wurtzite ZnO, zinc-site lithium adjacent to zinc-site magnesium, charge 0, spin 1/2, about Cs symmetry, nucleus: O with 1 Li at 1.89 Å, 1 Mg at 1.93 Å and 2 Zn at 1.94 Å, 3.36 Å from the atom with the most spin / HSE06 hybrid DFT / principal ¹⁷O hyperfine value (smallest in size): 1.20 MHz / principal ¹⁷O hyperfine value (middle in size): 1.25 MHz / principal ¹⁷O hyperfine value (largest in size): -8.66 MHz / core-polarization part of the isotropic ¹⁷O hyperfine coupling: 2.69 MHz
wurtzite AlN, aluminum-site hafnium adjacent to aluminum-site titanium, charge -1, spin 3/2, about C1 symmetry, nucleus: Ti with 4 N at 2.07 to 2.18 Å, part of the defect and with the most spin / r2SCAN on HSE06 geometries (remark: transition-metal guests' couplings missed their lab check; the ground state is unsure; much of the isotropic part may be the PAW potential's error; the orbital term is left out, and may be large; in a test radical the isotropic part was over 25% off the all-electron value) / isotropic ⁴⁷Ti hyperfine coupling a: -10.2 MHz
GaN(0001) with 75% OH and 25% H2O on the top-layer Ga sites, surface O atom (bonded to H and Ga; accepting 2 H bonds from O, donating an H bond to F; 0.1 Å below the adsorbate-free surface's top heavy atom) beside reacted MoF6 (turned into F6MoO (with O from the slab, on Ga)), areal coverage of 0.95 per square nanometer / r2SCAN on r2SCAN+rVV10 geometries (remark: the slab has an unscreened polarization field; the surface is metastable, as it has a lower form; other products may be lower) / Bader charge of O (ground state): -1.32 e / Bader charge of O (with the core hole, counting its charge): -0.80 e
an In dangling bond (backed by two P and one O) near the interface of Al2O3 on In-terminated InP(001), 0.5 Å into the InP from interface 1, the upper cation-terminated (001) face of InP against Al2O3, total charge 0, reaction: In• + HCl → In-Cl + H / r2SCAN meta-GGA (remark: one path at one site in one model; the released atom ends up bonded, not free; a higher saddle may be missing; only H's modes are counted; not checked against measurements) / zero-point correction to the forward barrier (with hydrogen): -0.041 eV / zero-point correction to the forward barrier (with deuterium): -0.029 eV / zero-point correction to the reverse barrier (with hydrogen): -0.070 eV / zero-point correction to the reverse barrier (with deuterium): -0.050 eV / zero-point correction to the reaction energy (with hydrogen): 0.029 eV / zero-point correction to the reaction energy (with deuterium): 0.021 eV
Si monovacancy near the interface between Si4O5N2 and Si(001), 2.1 Å into Si from interface 1, 4-fold Si-coordinated site / TASK (remark: one site in one model; a nearby site is lower; a lower state of another sort isn't counted; a broken-symmetry spin state; the same calculation in HSE06 missed its lab check) / transition level above valence band of Si (+1/0): 0.14 eV / transition level above valence band of Si (0/-1): 0.60 eV
pristine Si(100) in the p(2×2) asymmetric-dimer structure, one impact of a neutral 75 eV Ar atom, target at 0 K, bombarded at normal incidence, line of incidence 1.79 Å from Si in the surface plane and 0.84 Å from Si 1.4 Å beneath it, depth zero at the highest host atom, negative on the vacuum side / r2SCAN molecular dynamics (remark: one trajectory, not a mean) / distance from the projectile to its nearest atom (at 21.9 fs): 1.41 Å / distance from the projectile to its nearest atom (at 22.8 fs): 1.40 Å / distance from the projectile to its nearest atom (at 67.4 fs): 2.13 Å / distance from the projectile to its nearest atom (at 218.9 fs): 2.84 Å / distance from the projectile to its nearest atom (at 389.9 fs): 3.07 Å / distance from the projectile to its nearest atom (at 503.9 fs): 4.04 Å
amorphous In-Ga-Zn-O (In:Ga:Zn = 1:4:1), Zn atom (bonded to 4 O; 3.65 Å from the defect) at an O vacancy with one H 3.1 Å away (charge -1; as H on metal; the missing O was bonded to 3 Ga; the metals nearest to the vacant site are Ga at 1.6 Å, Ga at 2.3 Å, Ga at 2.6 Å, Ga at 3.0 Å and Zn at 3.2 Å) / LAK on r2SCAN geometries (remark: such values missed their lab check; a learned potential made the glass; it may ionize in a larger cell; metals trap two of the electrons, and in HSE06 such forms are almost never as stable as charge +1; includes a lasting rearrangement of the glass) / quadrupole coupling C_Q of ⁶⁷Zn: -10.9 MHz
amorphous HfO2 surface at a coverage of 6.7 F atoms per nm², Cl atom (bonded to Si, and to Hf of the surface) of intact adsorbed SiCl4, areal coverage of 0.84 per square nanometer / r2SCAN ΔSCF on r2SCAN+rVV10 geometries (remark: not checked against measurements; one small patch, and a learned potential made the glass; the surface is metastable, as it has a lower form; at best metastable, as a reacted form is lower) / core-level Cl 2p3/2 binding-energy shift (relative to Cl bonded to Si in gaseous SiCl4): -0.05 eV / initial-state part of the Cl 2p3/2 shift (relative to Cl bonded to Si in gaseous SiCl4): 1.21 eV / final-state (screening) part of the Cl 2p3/2 shift (relative to Cl bonded to Si in gaseous SiCl4): -1.26 eV
a-Al2O3/a-InGaZn4O7 stack, In on Al's site (charge 0; 0.9 Å into the amorphous Al2O3 from the interface; nearest its centre are In at 0.0 Å, O at 2.0 Å and O at 2.0 Å) in a stack / PBEsol on HSE06 geometries (remark: atoms' shifts narrowly missed their lab check; one small model of the interface) / initial-state Al 2p binding-energy shift caused by the defect (one atom 3.2 Å from the defect's centre, the 2nd highest in value of 3 sorts there): -0.11 eV / initial-state Al 2p binding-energy shift caused by the defect (one atom 3.2 Å from the defect's centre, the highest in value of 3 sorts there): -0.03 eV / initial-state Zn 2p binding-energy shift caused by the defect (one atom 3.2 Å from the defect's centre): -0.19 eV / initial-state O 1s binding-energy shift caused by the defect (mean over 2 atoms 3.3 Å from the defect's centre, the lower in value of 2 sorts there): -0.06 eV / initial-state O 1s binding-energy shift caused by the defect (one atom 3.3 Å from the defect's centre, the higher in value of 2 sorts there): 0.02 eV / initial-state Al 2p binding-energy shift caused by the defect (mean over 2 atoms 3.4 Å from the defect's centre): -0.21 eV
(Si, C)-codoped rock-salt AlN with 2.08% of the cations replaced by Si and 2.08% of the anions by C, unstressed, disorder represented by a single Al47SiCN47 quasirandom cell / r2SCAN+rVV10 / volume per cation site: 16.43 Å³
tetragonal ZrSiO4 (I41/amd, tetragonal), silicon-site aluminum adjacent to interstitial hydrogen, charge +1, spin 1/2, about C1 symmetry, nucleus: Si with 4 O at 1.62 to 1.63 Å, 3.44 Å from the atom with the most spin / DD-PBE0 on HSE06 geometries / net spin on the atom (in its Voronoi cell): -0.001 electrons
the reaction MoH2Cp2* → MoHCp2* + H* on Si-terminated tetragonal MoSi2(112) precovered with 4.8 I per nm², 1.65 nm² cell / harmonic transition-state theory on r2SCAN+rVV10//rev-vdW-DF2 (remark: the same calculation in rev-vdW-DF2 missed its lab check on clean surfaces' barriers; the surface itself rearranges; the layer rearranges into a higher form than its reference, and a lower one may exist; any barrier to entering the layer is left out; may be too fast, as any rise to the separated fragments isn't counted) / log10 of the reaction probability per collision from the gas (300 °C, if the layer doesn't block it): -1.3
amorphous Ga-Zn-O with Ga:Zn = 1:5, O atom (neighbours Zn at 1.91 Å (which has 4 O), Zn at 1.95 Å (4 O), Zn at 1.99 Å (4 O), Zn at 2.05 Å (4 O)), defect-free quenched configuration #7 / r2SCAN meta-GGA (remark: not checked against measurements; a learned potential made the glass) / initial-state O 1s binding-energy shift (relative to its element's mean in the defect-free film): 0.03 eV
monoclinic HfO2, space group P21/c, with Sr on 3.12% and Nb on 6.25% of cation sites, unstressed, disorder represented by a single Hf29Nb2SrO64 quasirandom cell / r2SCAN+rVV10 / mean Bader charge of Nb: 2.88 e / mean Bader charge of Hf: 2.72 e / mean Bader charge of Sr: 1.58 e / mean Bader charge of O: -1.35 e
GaP(110), otherwise clean, reaction Ga(CH3)2* → GaCH3* + CH3* (decomposition of an adsorbed fragment; the group's CH3 moves to a surface Ga atom that is bonded to its site, and its Ga atom bonds to a surface Ga atom that is bonded to its site) at two bonded surface atoms (Ga-CH3 and P-Ga(CH3)2), 1.25 nm² supercell / r2SCAN+rVV10 / C-Ga distance at the transition state (a bond that the reaction forms): 2.19 Å / Ga-Ga distance at the transition state (a bond that the reaction forms): 2.52 Å / Ga-C distance at the transition state (a bond that the reaction breaks): 2.28 Å
the reaction Ti(CH3CH(CH2)O)* → Ti* + CH3CH(CH2)O* on Si/Ti-terminated Ti5Si3(0001) / harmonic transition-state theory on rev-vdW-DF2 (remark: this method missed its lab check on barriers; the program warned about an electronic state; the barrier may be too low, as DFT didn't follow the whole path) / log10 of the backward rate constant in s⁻¹ (300 °C, per site at unit coverages): 4.7